First-principles data

With r2SCAN, we obtain for CrPd₁₄Au (space group #123) an average Cr Bader charge of 1.05 e, an average Pd Bader charge of -0.06 e and an average Au Bader charge of -0.16 e.